Simulation summary

crystal  space group  system  theory  E_vac − E_F [eV]
LiC12  P6/mmm  sheet, 1 layer  r2SCAN+D4  3.29